DFT results

Calculations on InCd$_2$NaSe$_3$S (Cm) with r2SCAN yield a theoretical electronic band gap of 1.5 eV.